According to r2SCAN meta-GGA, the (101) surface plane of iron dinitride (FeN2) in No. 58 (terminated by N over Fe) has an electron work function of 4.48 eV.
At the r2SCAN meta-GGA level, the (31-1) surface of Ca2HfSnN4 in P2/m (ending in N (out of Ca2HfSnN4) over Ca2HfSnN3 (out of Ca2HfSnN4) and Ca2HfSnN4, from the bulk band edges) shows an electron affinity of 2.41 eV.